DFT results

Cu1 Ni5 in P-6m2, no. 187, (0001) in-plane biaxial strain of +1.5%, no out-of-plane cell relaxation / LDA / magnetization M: 0.45 Bohr magnetons per atom
Fe9 Hf2 Sc1 in R-3m, no. 166, +4.5% biaxial strain parallel to (0001) / OFR2 / magnetization M: 1.38 Bohr magnetons per atom
Ge1 Mn3 in Pm-3m, no. 221, uniaxial [001] strain of +3%, laterally clamped / PBEsol / magnetization M: 1.29 Bohr magnetons per atom [measured: unstrained Ge1 Mn3 (D0_22, I4/mmm): saturation moment per atom = 0.23 μB (298 K, composition Mn3.4Ge)]
B2 MnPd in Pm-3m, -2% biaxial strain in the (111) plane / r2SCAN (remark: not the ground state) / magnetization M: 2.28 Bohr magnetons per atom
Na2ScTiSe4 in P2/m / PBEsol+U+SOC / magnetization M: 0.13 Bohr magnetons per atom
Al1 Co3 Ge2 W1 Zr2 in Pm, no. 6 / r2SCAN / magnetization M: 0.20 Bohr magnetons per atom
Mn2 Se1 Te1 in Pmmn, no. 59, (001) in-plane biaxial strain of +3%, no out-of-plane cell relaxation / HSE06 (remark: not the ground state) / magnetization M: 2.50 Bohr magnetons per atom
Co3 Cu5 Pt4 in P3m1, no. 156, uniaxial [11-20] strain of +1.5%, laterally clamped / HISS / magnetization M: 0.53 Bohr magnetons per atom
Hf1 N4 V1 Zr2 in C2, no. 5, FM state / PBEsol / magnetization M: 0.14 Bohr magnetons per atom
Se3 Te5 V2 W2 in P3m1, no. 156 / r2SCAN+rVV10 / magnetization M: 0.17 Bohr magnetons per atom
A-type plutonium(III) oxide, +2.4% uniaxial deformation along [11-20] / PBEsol / magnetization M: 2.00 Bohr magnetons per atom
Fe6 Ni1 Pt1 in P4/mmm, no. 123, ordering with P4/mmm symmetry, 33% of pairs unlike / PBEsol / magnetization M: 2.13 Bohr magnetons per atom
Hf2Fe2In in P4/mbm / LDA / magnetization M: 0.50 Bohr magnetons per atom
Co3Ni2 in P4/mmm / LDA (VWN) / magnetization M: 1.24 Bohr magnetons per atom [measured: Co0.6Ni0.4 (alloy, Fm-3m): saturation moment per atom = 1.33 μB]
Cs1 Gd1 Se2 in P63/mmc, no. 194, in the CsGdS2 lattice / DSH / magnetization M: 1.75 Bohr magnetons per atom
Nb2CrFe3 in P63/mmc, +1.2% uniaxial strain along [0001] / HISS / magnetization M: 1.24 Bohr magnetons per atom